{"formula": "AlMg3ScO6", "sg": "R3m", "xc": "DFT (r2SCAN)", "effective mass of electrons [mₑ]": 0.45}
{"formula": "Zn4Be2S5Se", "sg": "P3m1", "xc": "DFT (r2SCAN)", "effective mass of electrons [mₑ]": 0.24}
{"formula": "Au3Cs3P2", "sg": "R-3m", "xc": "v2-sregTM", "effective mass of electrons [mₑ]": 0.48}
{"formula": "Al5P4As", "sg": "Imm2", "xc": "DFT (LDA)", "remark": "doubtful", "effective mass of electrons [mₑ]": 0.31}
{"formula": "HgMgS2", "sg": "Pmc2_1", "xc": "TASK", "effective mass of electrons [mₑ]": 0.29}
{"formula": "PtSn2S3Se3", "sg": "P3m1", "xc": "r²SCAN+D3(BJ)", "effective mass of electrons [mₑ]": 0.43}
{"formula": "Pb5SSeTe3", "sg": "R3m", "xc": "MS1", "effective mass of electrons [mₑ]": 0.14}
{"formula": "InMgTlCl6", "sg": "P312", "xc": "TASK", "remark": "doubtful", "effective mass of electrons [mₑ]": 1.84}
{"formula": "NaBiHf2O6", "sg": "R3", "xc": "DFT (r2SCAN)", "effective mass of electrons [mₑ]": 0.58}
{"formula": "NaBrCl2", "sg": "R-3m", "xc": "TASK", "effective mass of electrons [mₑ]": 2.10}
{"formula": "Zn2HgMgTe4", "sg": "P3m1", "xc": "hybrid DFT (HSE06)", "effective mass of electrons [mₑ]": 0.10}
{"formula": "CdAgKS2", "sg": "P2/c", "xc": "DFT (PBEsol)", "effective mass of electrons [mₑ]": 0.50}
{"formula": "K2SCl6", "sg": "C2/m", "xc": "DFT (r2SCAN)", "remark": "doubtful", "effective mass of electrons [mₑ]": 0.51}
{"formula": "GaAuTi", "sg": "F-43m", "xc": "MS2", "effective mass of electrons [mₑ]": 0.64}
{"formula": "BaO4Br2", "sg": "Ccce", "xc": "PBEsol+D3(BJ)", "remark": "doubtful: it relaxed to a cell whose proportions differ from the given one's by over 8%", "effective mass of electrons [mₑ]": 0.58}
{"formula": "BaGeF4", "sg": "P4/mmm", "xc": "MS1", "effective mass of electrons [mₑ]": 0.59}